Computed values

HSE06 gives SnPbCa2O6 (P2_1/c, No. 14) a calculated smallest direct gap of 2.804 eV.
HSE03 gives the ZnHg2SeTe2 (010) surface (Cm, No. 8) (6.6 Å thick) a calculated smallest direct gap of 1.599 eV.